compound; symmetry; case; theory; result
RhSnTe; P21/c; +3% biaxial strain in the (010) plane; MACE-MPA-0 (machine-learned potential); "ΔE vs. the undeformed cell 16.94 meV/atom; mean in-plane stress σ_∥ (positive = tensile) 3.746 GPa"
Pd₃Au₃In₂; No. 47; -1.5% uniaxial deformation along [001], cell otherwise fixed; MACE-MPA-0 (machine-learned potential); "ΔE vs. the undeformed cell 1.947 meV/atom; σ_uniaxial (tensile > 0) -2.410 GPa"
Co₃Al₂; No. 123; biaxially strained by +0.5% in the (001) plane; DFT (PBEsol); "ΔE vs. the undeformed cell 0.492 meV/atom; mean in-plane stress σ_∥ (positive = tensile) 0.958 GPa"
Mg₃Sn₃Se₂Te₄; No. 12; +3% uniaxial deformation along [001], cell otherwise fixed; SOGGA11; "ΔE vs. the undeformed cell 5.772 meV/atom; σ_uniaxial (tensile > 0) 2.397 GPa"
IrSi; P21/c; +2.4% biaxial strain in the (001) plane; HSE06 hybrid DFT; "ΔE vs. the undeformed cell 18.60 meV/atom; mean in-plane stress σ_∥ (positive = tensile) 8.831 GPa"
delafossite copper indium oxide; -; [0001]–[112̄0] shear strain: +3.38%; r2SCAN+rVV10; "ΔE vs. the undeformed cell 0.848 meV/atom; tangential stress 0.597 GPa"
Pd3In7; Im-3m; -1.2% uniaxial strain along [001]; r2SCAN meta-GGA; "ΔE vs. the undeformed cell 1.058 meV/atom; σ_uniaxial (tensile > 0) -1.324 GPa"
Cu4Sb4Se3STe4; Pm; -1% biaxial strain in the (001) plane; rev-vdW-DF2; "ΔE vs. the undeformed cell 1.653 meV/atom; mean in-plane stress σ_∥ (positive = tensile) -0.999 GPa"